With r2SCAN+rVV10, we obtain for a parallel bilayer of H-WTe2 on GaS sliding from AbbA BcB to AbbA CaC stacking (sites labeled bottom to top, uppercase for anions and lowercase for cations, strained to the same lattice parameter) (remark: not checked against measurements; the shear stress is rough) a peak interlayer shear stress (out of AbbA CaC stacking) of 399 MPa.